{"formula": "CuCd2O3", "sg": "Immm", "case": "start: HSE06", "xc": "spin-polarised G0W0@HSE06", "separation between the conduction band edge and the lowest unoccupied d level in G₀W₀ starting from HSE06 [eV]": 2.05}
{"formula": "Ba2Sr2MnFeTaWO12", "sg": "Cc", "xc": "r2SCAN", "maximum atomic magnetic moment μ_max [Bohr magnetons]": 3.99, "volume magnetization μ0M [T]": 0.00, "E(lowest non-FM order) − E(FM) [meV per magnetic atom]": -95}
{"formula": "Co2VSi", "sg": "Fm-3m", "xc": "r2SCAN", "G-modulus [GPa]": 110, "tensile modulus [GPa]": 287}
{"formula": "tetradymite-type Sb2Te2Se", "xc": "G0W0@HSE06 with spin-orbit coupling", "signed inversion gap at the G0W0 level (negative when bands are inverted) [eV]": 0.20, "classification margin from one-shot GW [eV]": 0.20, "lasting inversion energy from one-shot GW [eV]": 0.20}
{"formula": "tetragonal W5Si3", "xc": "r2SCAN", "bulk modulus K [GPa]": 288}
{"formula": "In2WO3", "sg": "R-3", "xc": "r2SCAN", "volume per atom [Å3/atom]": 17.6}
{"formula": "Mg6RuO8", "sg": "Fm-3m", "xc": "r2SCAN", "formation energy from the elements [eV per atom]": -2.58}
{"formula": "Mg8Fe2O11", "sg": "C222", "xc": "r2SCAN", "density [g/cc]": 3.93, "signed distance to the hull of all other phases (positive above) [meV per atom]": 40, "cohesive energy per atom [eV per atom]": 5.22}